DFT (PBE) run on PrV4Ir4Al4 (I4/mmm) finished: volume = 16.1 Å³ per atom
Tersoff (force field) run on hexagonal gallium nitride finished: lowest optical phonon at the zone centre (negative if imaginary) = 153.7 cm⁻¹
r2SCAN meta-GGA run on HfZrSi2Se8 (Pmm2), at 7.5 GPa finished: density of states within about 0.4 eV of the Fermi level = 0.226 states/eV per atom
DFT (PBE) run on HfNiGe2 (Pmc21), +0.5% biaxial strain in the (001) plane finished: volume = 16.6 Å³ per atom
DFT (PBEsol) run on RbSr2AsI2 (P-6m2) finished: hole mass (harmonic mean over directions) = 0.765 m_e, shear modulus (Hill average) = 13.12 GPa, Young's modulus (Hill average) = 33.14 GPa, elastic constant C11 = 39.36 GPa, elastic constant C12 = 18.21 GPa
DFT (PBE) run on MgTiSc2 (Pmm2), pressure: 8 GPa finished: density of states within about 0.2 eV of the Fermi level = 1.462 states/eV per atom
AM05 run on Pb2SSe, free-standing 2D crystal (remark: doubtful) finished: electron affinity = 3.00 eV
DFT (PBE) run on Hf2Zr3O10 (I4/mmm) finished: theoretical band gap = 3.48 eV
AM05+U run on Co2SiO4 (Fd-3m) finished: net magnetic moment = 0.86 μB per atom
DFT (PBE) run on Mg2SSe (P3m1) finished: volume = 24.9 Å³ per atom
PET-OMat-S (machine-learned potential) run on Ni3Ag3Sn2 (Pm) finished: volume = 16.1 Å³ per atom
HSE06 hybrid DFT run on lithium zinc nitride (LiZnN) (P4/nmm) (remark: doubtful: it includes the strain energy of another functional's geometry) finished: energy relative to the F-43m order = 96.94 meV/atom